First-principles data

vdW-DF-cx predicts that MgHgSn2P4 (space group I-4) (+1.6% uniaxial strain along [001]) has an energy relative to the unstrained cell of 0.951 meV/atom and a uniaxial stress, positive in tension of 0.775 GPa.